Crystal  Space group  Case  expt.  Theory  Remark  Net magnetic moment [μB/atom]
lead chromium oxide PbCrO₄  No. 65  (0 1 0) surface, 6.7 Å film  -  PBEsol  -  0.3
Fe-Ni compound Fe₂Ni  No. 164  (0001) surface, 4.8 Å film  -  PBEsol  -  2.1
titanium vanadium molybdenum oxide TiV₂MoO₈  No. 2  -  -  r2SCAN+rVV10  -  0.3
rock-salt NiO  -  -  -  PBEsol  doubtful: the k-mesh, or the interpolation on it, may be too coarse  0.3
Pd-Ni compound PdNi₂  No. 164  (112̄0) surface, 6.5 Å film  -  PBEsol  -  0.6
Co2FeSi  Fm-3m  -  saturation moment per atom = 1.5 μB (L2_1, 5 K, bulk, prepared at 1000 C)  r2SCAN  -  1.5
Co-Pd-Ni compound Co₂PdNi₂  No. 107  (1 1 0) surface, 5.3 Å film  -  r2SCAN  -  1.2
sodium iron fluoride NaFeF₃  No. 63  (1 1 0) surface, 6.0 Å film  -  r2SCAN+rVV10  -  0.8